rocksalt calcium selenide [Fm-3m], Mn_Ca defect, defect formation energy minimized over growth conditions by r2SCAN+rVV10 with HSE06 band edges => formation energy in the +2 charge state with the Fermi level at the valence band maximum 0.41 eV, formation energy in the +1 charge state with the Fermi level at the valence band maximum 0.22 eV, formation energy in the 0 charge state with the Fermi level at the valence band maximum 0.43 eV
Ba2HfO4 [I4/mmm], Hf_i defect, defect formation energy minimized over growth conditions by r2SCAN with HSE06 band edges => formation energy in the +2 charge state with the Fermi level at the valence band maximum -0.95 eV
Al2GeO4F2 [Pnma], S on F's site, in the growth that favours it most by r2SCAN with HSE06 band edges (remark: further charges may be stable) => formation energy in the +2 charge state with the Fermi level at the valence band maximum -0.24 eV
AgBiCr2O8 [I-4], Pb_Bi defect, atomic chemical potentials pinned by the products of host decomposition by r2SCAN with HSE06 band edges (remark: By its imaginary polar vibration the perfect crystal would distort at 0 K, and these numbers are for the undistorted form) => formation energy in the +1 charge state with the Fermi level at the valence band maximum 1.07 eV
HgCdO2 [C2/m], Hg_i defect, atomic chemical potentials pinned by the products of host decomposition by r2SCAN with HSE06 band edges (remark: further charges may be stable; The perfect crystal gains by a distortion that a defect or a carrier set off in another calculation, so it is probably unstable at 0 K, and these numbers are for the undistorted form) => formation energy in the +2 charge state with the Fermi level at the valence band maximum 0.31 eV
tetragonal YOF [P4/nmm], V on Y's site, in the growth that favours it most by r2SCAN with HSE06 band edges => formation energy in the -4 charge state with the Fermi level at the valence band maximum 24.10 eV
type-II clathrate Ge [Fd-3m], P on Ge's site, site 8a at 0.12 0.12 0.12, in the growth that favours it most by r2SCAN with HSE06 band edges (remark: further charges may be stable) => formation energy in the +1 charge state with the Fermi level at the valence band maximum -1.04 eV, formation energy in the 0 charge state with the Fermi level at the valence band maximum 0.35 eV
barium pentatitanate [P21/c], La_Ba defect, defect formation energy minimized over growth conditions by r2SCAN with HSE06 band edges (remark: further charges may be stable) => formation energy in the +1 charge state with the Fermi level at the valence band maximum -3.35 eV
AlF3 [Cmcm], Ti on Al's site, site 8d at 0.25 0.25 0, in the growth that favours it most by r2SCAN with HSE06 band edges => formation energy in the +1 charge state with the Fermi level at the valence band maximum -4.86 eV, formation energy in the 0 charge state with the Fermi level at the valence band maximum 0.41 eV, formation energy in the -1 charge state with the Fermi level at the valence band maximum 9.19 eV
rhombohedral LaOF [R-3m], V on La's site, in the growth that favours it most by r2SCAN with HSE06 band edges => formation energy in the +2 charge state with the Fermi level at the valence band maximum -4.55 eV, formation energy in the +1 charge state with the Fermi level at the valence band maximum -1.66 eV, formation energy in the 0 charge state with the Fermi level at the valence band maximum 1.74 eV, formation energy in the -1 charge state with the Fermi level at the valence band maximum 6.12 eV, formation energy in the -2 charge state with the Fermi level at the valence band maximum 10.95 eV, formation energy in the -3 charge state with the Fermi level at the valence band maximum 16.33 eV
B-niobium(V) oxide [C2/c], Cr_Nb defect, defect formation energy minimized over growth conditions by r2SCAN with HSE06 band edges => formation energy in the +1 charge state with the Fermi level at the valence band maximum -0.12 eV, formation energy in the 0 charge state with the Fermi level at the valence band maximum 1.66 eV, formation energy in the -1 charge state with the Fermi level at the valence band maximum 3.85 eV, formation energy in the -2 charge state with the Fermi level at the valence band maximum 6.04 eV
powellite (calcium molybdate), Ca_Mo defect, defect formation energy minimized over growth conditions by r2SCAN with HSE06 band edges => formation energy in the +4 charge state with the Fermi level at the valence band maximum 0.08 eV, formation energy in the +3 charge state with the Fermi level at the valence band maximum 0.42 eV, formation energy in the +2 charge state with the Fermi level at the valence band maximum 1.83 eV